Computed values

r²SCAN+U predicts that NASICON-type lithium iron(III) phosphate (at 300 K) has a frequency below which phonons contribute 50% of κL of 66 cm⁻¹ and a frequency below which phonons contribute 90% of κL of 165 cm⁻¹.
r²SCAN+U gives Ag2NiMnO4 in P2/m (at 600 K) a frequency below which phonons contribute 50% of κL of 88 cm⁻¹ and a frequency below which phonons contribute 90% of κL of 276 cm⁻¹.